r2SCAN meta-GGA gives Al2O5Si [No. 141] (temperature: 600) a lattice thermal conductivity along the most conductive direction at 600 K (BTE, r2SCAN) of 11.06 W/(m K), an isotopically pure average lattice thermal conductivity at 600 K (r2SCAN, BTE) of 8.95 W/(m K), a four-phonon scattering rate of heat-carrying phonons normalized to their total rate at 600 K (Boltzmann equation, r2SCAN functional) of 13.3 %, a cutoff MFP giving half of the total lattice thermal conductivity at 600 K by the BTE with the r2SCAN meta-GGA of 10.3 nm, a r2SCAN phonon thermal conductivity in the a direction at 600 K from Boltzmann transport theory of 11.06 W/(m K) and a κ_lat,b (600 K, BTE, r2SCAN) of 11.06 W/(m K).
r2SCAN meta-GGA predicts that titanite-type CaO5Si2 (temperature: 600) has a lattice thermal conductivity along the most conductive direction at 600 K (BTE, r2SCAN) of 6.73 W/(m K), an isotopically pure average lattice thermal conductivity at 600 K (r2SCAN, BTE) of 5.74 W/(m K), a four-phonon scattering rate of heat-carrying phonons normalized to their total rate at 600 K (Boltzmann equation, r2SCAN functional) of 8.0 %, a cutoff MFP giving half of the total lattice thermal conductivity at 600 K by the BTE with the r2SCAN meta-GGA of 10.9 nm, a r2SCAN phonon thermal conductivity in the a direction at 600 K from Boltzmann transport theory of 6.24 W/(m K) and a κ_lat,b (600 K, BTE, r2SCAN) of 5.39 W/(m K).